Simulation summary

We ran LDA on a B27 TiSi(010) slab (thickness t = 5.5 Å) and found that its vacuum work function is 4.35 eV.